DFT results

Compound; Symmetry; System; Theory; Remark; Result
4H-CSi; -; Sc atom occupying a C lattice site, substitutional site 2b, coordination number 4 with Si ligands, mean bond length at the site 1.88 Å; DD-RSH-CAM; "a lower state may be missing; a charge may not be stable; this method missed its lab check on levels"; "ZPL position for hole capture by a center of charge -1 3.02 eV; lattice reorganization energy λ (h⁺ capture, initial q = -1) 0.45 eV; average phonon energy for hole capture in charge state -1 46 meV; HR factor S, lower limit (h⁺ capture, charge state -1) 9.8; classical barrier for nonradiative hole capture in charge state -1 3.63 eV; free-to-bound emission peak (radiative hole capture, initial q = -1) 2.57 eV"
gaseous Zr(NH2); -; name: amidozirconium; ωB97M-V//ωB97X-D3(BJ); "not checked against measurements; not a one-electron transition, so may not be a spectrum's first strong band"; anion vertical detachment energy 0.50 eV
cubic diamond (C); -; substitutional Mn, most stable geometry for each charge state; DD-r2SCAN; -; diagonal component of the isotropic elastic dipole tensor, P_11 = P_22 = P_33 (charge state +1, E_F at VBM, positive for lattice expansion) 26.3 eV
Cu; Fm-3m; O interstitial; DFT (PBEsol); not checked against measurements; ΔE_f relative to the most stable O site 0.00 eV
gas-phase dissociation EtCOOH → CH2C(O)OH + CH3; -; parent molecule: propionic acid; ωB97M-V//ωB97X-D3(BJ); not checked against measurements; BDE at 0 K 3.70 eV
fluorinated rutile SnO2(110) surface (4.7 terminal and 4.7 bridging F per nm²) after adsorption of 1.6 HF per nm²; -; removal of one surface atom as H2O(g), surface unit cell of 1.29 nm²; rev-vdW-DF2//r2SCAN+rVV10; "not checked against measurements; an upper bound; sensitive to the slab's thickness"; energy of removal at the most favourable site found, using surface ligands where any are needed 4.00 eV
the reaction CH3NCH2* + O* → CH3NCH* + OH* on Ru(0001); -; -; r2SCAN+rVV10//rev-vdW-DF2; the same calculation in rev-vdW-DF2 missed its lab check; activation barrier with respect to the separately adsorbed reactants 1.32 eV
acetic acid adsorbed on bare amorphous InGaZnO4; -; adsorbed as the whole molecule, 0.86 per square nanometre; rev-vdW-DF2//r2SCAN+rVV10; "not checked against measurements; one small patch, and a learned potential made the glass; at best metastable, as a reacted form is lower in r2SCAN+rVV10"; adsorption energy, defined as E(adsorbate/surface) − E(surface) − E(free adsorbate) -1.51 eV
formation of Pt(SiCl3)Cl(CO)2 from PtCl2(CO)2 and SiCl2 via gas-phase insertion; -; -; PW6B95-D3(BJ)//ωB97X-D3(BJ); the same calculation in ωB97M-V missed its lab check on transition metals' reaction enthalpies; reaction enthalpy ΔH_r (298 K) -259.7 kJ/mol
beta-Ga2O3; -; oxygen divacancy, 3-fold Ga-coordinated O site (mean distance 1.91 Å) and 3-fold Ga-coordinated O site (mean distance 1.87 Å), total magnetic moment 1 μB for q = +3 and 0 μB for q = +2, metastable configuration for q = +3; r2SCAN + one-dimensional multiphonon theory with HSE06 coupling; "one charge is never the lowest (negative U); the pair isn't bound at some charges; one charge would lose its carrier to a band; from an extrapolated curve; other routes probably dominate; such values missed their lab check badly, and real capture can be far faster"; σ_n(T = 300 K) for direct multiphonon capture of an electron at a defect of charge +3 2.7e-18 cm²
B in place of one Nb atom 4.6 Å below the Nb(110) surface; -; -; RPBE on rescaled rev-vdW-DF2 geometries; the same calculation in rev-vdW-DF2 missed its lab check on pure metals; substitutional impurity formation energy (μ_B set by gaseous BH3 minus 3/2 H2, μ_Nb by bulk solid Nb) 0.49 eV
gas-phase dissociative ionization e⁻ + ZnH(SMe) → Zn(SMe) + H⁺ + 2 e⁻; -; -; B2GP-PLYP-D3(BJ)//ωB97X-D3(BJ); not checked against measurements; thermochemical onset at 0 K 16.78 eV
the reaction NH3* + Br* → NH2* + HBr* on Mo(110) precovered with 3.6 Br per nm²; -; 1.12 nm² cell; rev-vdW-DF2; this method missed its lab check on clean surfaces' barriers; "activation barrier with respect to the separately adsorbed reactants 1.80 eV; transition-state energy relative to the separately adsorbed products 0.27 eV"
bare W(110) versus amorphous Si3N4 with surface densities of 4.3 nm⁻² NH2 and 4.3 nm⁻² NH; -; "initial uptake of Mo(CO)6 after the inhibitor iodoethane (100 Pa; a full layer wherever it stays), P_prec = 10 Pa"; transition-state theory on r2SCAN+rVV10 (no better than guessing on published processes); "this method missed its lab check on sticking probabilities; first steps on ideal surfaces, not a film's selectivity; one patch of a glass that a learned potential made; the limits are for a further step that takes 1 s or no time; the slab has a lower form; this approach missed its lab check on selectivity; uptake on W(110) is rough"; "lower bound on log10 of the ratio of uptake rates, W(110) to Si3N4, at 350 °C -0.2; upper limit of log10 of the uptake rate on W(110) over that on Si3N4 at 350 °C 2.4"
AlClBr + Cl channel of gas-phase AlCl2Br dissociation; -; -; CCSD(T)//ωB97X-D3(BJ); not checked against measurements; BDE at 0 K 4.93 eV
transition state of the gas-phase ligand exchange Ni(CH2CHCH2)Cp + Al(CH3)3 → Ni(CH3)Cp + Al(CH2CHCH2)(CH3)2; -; S = 0 pathway, step 1 of 2; ωB97X-D3(BJ); spin-contaminated; "magnitude of the imaginary wavenumber 146 cm^-1; length of the additional Ni-Al bond between the two reactants 2.63 Å; Ni-Al Mayer bond order (extra bond between the reactants) 0.18; sum of Hirshfeld charges on the atoms of the first reactant 0.23 e; magnitude of the net spin population on the first reactant's atoms 0.01"
β-Ga2O3 (C2/m) with Sn on 4.17% of the Ga sites (1.6×10²¹ cm⁻³); -; periodic array of neutral dopants, site beside 6 O, at the undoped r2SCAN lattice, site symmetry m, no spin-orbit coupling; DFT (r2SCAN); the same calculation in HSE06 missed its lab check; theoretical doped-minus-undoped band gap difference using the host-like band edges -0.086 eV
SrI + I channel of gas-phase SrI2 dissociation; -; -; r2SCAN-D4//ωB97X-D3(BJ); not checked against measurements; BDE at 0 K 3.70 eV
Cu2O(100) model of the Cu native oxide, with 5.6 bridging OH sites per nm²; -; reaction O-H* + AlMe3 → O-AlMe2* + CH4 (AlMe3 = trimethylaluminium), 1.43 nm² surface unit cell; r2SCAN+rVV10; not checked against measurements; "reaction energy to the adsorbed products, relative to the separated reactants -2.33 eV; reaction energy between isolated reactants and isolated products -2.04 eV; reaction energy between isolated reactants and isolated products, surface annealed -2.41 eV; by-product desorption energy 0.30 eV"
zinc-blende GeSi; -; Mn atom occupying a Si lattice site, ordered compound, not a random alloy, M_tot(q = 0) = 3 μB, M_tot(q = -1) = 4 μB; HISS + one-dimensional multiphonon theory with HSE06 coupling; "may be a broken-symmetry spin state; the carrier changes its orbital on the way; from an extrapolated curve; other routes probably dominate; such values missed their lab check badly, and real capture can be far faster"; direct non-radiative multiphonon capture cross-section for holes at 300 K, defect initially in charge state -1 1.7e-20 cm²
HfSi; Pnma; random distribution of Si on the Hf sublattice, concentration 12% on the hafnium sublattice, 6.2 per 100 sites overall; LDA on PBEsol geometries; "many defects may have changed form on relaxing; not fully relaxed"; electronic density of states at the Fermi energy, N(E_F) 0.36 states/(eV atom)
regular network Hf-O bond near the interface of a-In2O3 with an a-HfO2 overlayer; -; 2.0 Å into the amorphous HfO2 from interface 1, total charge 0, reaction: among the atoms of Hf-O + HF, a step that breaks In-O, In-O, In-O, In-O, In-O, Hf-O, Hf-O, Hf-F, Hf-O, Hf-O and Hf-F and forms In-O, In-O, In-O, In-O, Hf-O, Hf-O, Hf-F, Hf-F, Hf-O and Hf-O; HISS; "one path at one site in one model; a more direct path may be much lower; may include a change elsewhere in the stack; not checked against measurements"; E_TS − E(site⁰) − E(HF, gas) 0.32 eV
gas-phase ligand exchange Ni(EtCp)2 + AlH3 → NiH(EtCp) + AlH2(EtCp); -; -; PBE0-D3(BJ)//ωB97X-D3(BJ); not checked against measurements; relative enthalpy of the triplet transition state for step 1 of 2 at 298 K (separated reactants = 0) -17.8 kJ/mol
electron-impact cracking of CH3I gas to CH3⁺ + I + 2e⁻; -; -; CCSD(T)//ωB97X-D3(BJ); -; thermochemical onset at 0 K 12.12 eV
a-SiO2 (4.1 OH/nm²); -; "reaction O-H* + HfCp(NMe2)3 → O-Hf(C5H5)(NMe2)2* + HNMe2 (HfCp(NMe2)3 = (cyclopentadienyl)tris(dimethylamido)hafnium) at a full inhibitor layer of acetic acid (bound by AcOH + OH* → C2H3O2* + H2O; 3.4 per nm²), 1.45 nm² surface unit cell"; rev-vdW-DF2//r2SCAN+rVV10; "not checked against measurements; one patch of a glass that a learned potential made; the slab has a lower form"; "reaction energy to the adsorbed products, relative to the separated reactants 0.07 eV; reaction energy between isolated reactants and isolated products -0.13 eV"
gas-phase dissociative ionization e⁻ + SnMe3(SMe) → SnMe2(SMe) + CH3⁺ + 2 e⁻; -; -; B2GP-PLYP-D3(BJ)//ωB97X-D3(BJ); not checked against measurements; thermochemical onset at 0 K 12.59 eV
GaN (P63mc) at a doping level of 1.2×10²¹ cm⁻³ (2.78% substitution of Ga by Sn); -; neutral dopants arranged periodically, fixed undoped r2SCAN cell, without spin-orbit interaction; DFT (r2SCAN); not checked against measurements; E_F − E_CBM of the pure host at equal electron concentration with a homogeneous compensating background charge 1.343 eV
V_O near the SiO2/4H-SiC(11-20) interface; -; at a depth of 2.2 Å in amorphous SiO2 from interface 2, 2-fold coordinated by Si; hybrid DFT (HSE06); "one site in one model; a metastable level; not converged with the cell's size; this method missed its lab check"; "vertical transition level for charge +2 to +1 above the VBM of 4H-SiC 2.60 eV; E_rel (q: +2 → +1, after the vertical transition) 1.88 eV; vertical transition level for charge +1 to +2 above the VBM of 4H-SiC 0.05 eV; E_rel (q: +1 → +2, after the vertical transition) 0.67 eV; ΔQ between the relaxed geometries of charge states +2 and +1 2.8 amu^½ Å"
sinoite (N2OSi2); -; complex formed by a B atom occupying a Si lattice site and the H interstitial, charge 0, atom: O with 1 H at 0.96 Å and 1 Si at 1.64 Å, 1.0 Å from the defect; HSE06 ΔSCF on r2SCAN geometries; such values missed their lab check; ΔBE(O 1s) vs. defect-free bulk 0.55 eV
gaseous WI2⁻; -; sextet, anion of: tungsten diiodide; ωB97X-D3(BJ); -; zero-point energy correction 0.026 eV
reaction in which NH3 cleaves the Ti–N bond of Ti(OH)3-NHTi(OH)3, a model fragment of an oxidised titanium nitride surface, in an aqueous medium; -; microsolvated by 3 extra waters, 1 mol/L etchant, metal binds the entering ligand first; r2SCAN-D4/SMD//B3LYP-D4; "this method missed its lab check; the change with temperature is unreliable; the metal has fewer neighbors than in many solids, so may react far more easily than its film; the metal may hold too few waters; ωB97M-V's barriers on metals are below measured ones; forms with a further bridge, which can be much lower, were left out"; log₁₀(k_TST/s⁻¹) per bond (80 °C, [etchant] = 1 M) 6.2
amorphous In-Ga-Zn oxide (In:Ga:Zn = 3:1:1); -; "In atom (bonded to 6 O; 3.35 Å from the defect) at an O vacancy holding one H (charge +1; as H on metal; the missing O was bonded to 2 In, 1 Ga and 1 Zn; nearest metals Ga at 1.9 Å, In at 2.4 Å, In at 2.5 Å, Zn at 2.6 Å and In at 3.4 Å)"; LAK on r2SCAN geometries; "such values missed their lab check, which had only other elements; a learned potential made the glass"; indium-115 quadrupolar coupling C_Q 242 MHz